DFT results

1. Hf3AuIn2 (P4/mmm): DFT-r2SCAN reflectivity for light of wavelength 450 nm 45 %, reflectivity for light of wavelength 550 nm 44 %, reflectivity for light of wavelength 633 nm 48 %, reflectivity for light of wavelength 650 nm 50 %